Crystal; System; Functional; Remark; Ga 2p3/2 core ionization energy (relative to the vacuum level of the surface with no adsorbate, calibrated using one experimental peak) [eV]
pristine GaN(10-10); "surface Ga atom (bonded to 3 N, and to O of the adsorbate; 0.1 Å below the adsorbate-free surface's top heavy atom) beside intact adsorbed Mo(CO)6, 1.01 nm⁻² coverage"; HSE06 ΔSCF on r2SCAN+rVV10 geometries; "its lab check passed, but had no case like this; its calibration, in a metal, may not carry over"; 1122.00